* La4B2CI5 (space group C2/m), (100) surface, ending in 2 I over LaI2: r²SCAN+rVV10 work function φ 3.2 eV
* orthorhombic ZnSiN2, (0 1 0) facet, outermost layer N, subsurface ZnSi, from the bulk band edges: HSE ionisation energy 7.1 eV
* orthorhombic BeSiN2, Al substituting for Si (AlSi), growth conditions giving the lowest defect formation energy: r²SCAN with HSE06 band edges (remark: further charges may be stable) formation energy for E_F in the middle of the band gap 0.27 eV
* Zn4P6ON12 (space group I-43m), N vacancy, in equilibrium with the phases into which the crystal would decompose: r²SCAN with HSE06 band edges (remark: further charges may be stable) formation energy for E_F in the middle of the band gap 2.32 eV
* C15 Zn2Hf (space group Fd-3m), (1 0 0) facet, outermost layer a half layer of Hf, subsurface 2 Zn: r²SCAN work function φ 3.8 eV
* Li4P2S6 (space group P-3m1), Br substituting for S (BrS), 6i site, fractional coordinates 0.23, 0.77, 0.24, growth regime where this defect forms most readily: r²SCAN with HSE06 band edges ΔE_f(q = +1) with the Fermi energy at the VBM -0.24 eV, ΔE_f(q = 0) with the Fermi energy at the VBM 1.69 eV, ΔE_f(q = -1) with the Fermi energy at the VBM 4.02 eV
* NbCrF6 (space group I4/mmm), (1 1 0) facet, outermost layer a half layer of F, subsurface CrNbF4: r²SCAN+U surface energy σ 0.4 J m-2
* MnTe2S6 (space group C2/m), (1 0 -1) facet, outermost layer a half layer of S, subsurface a half layer of Te, a half layer of S, a half layer of Mn, a half layer of S, a half layer of Te, a half layer of S and S: r²SCAN+rVV10 mean tensile surface stress (τ_11 + τ_22)/2 0.2 N/m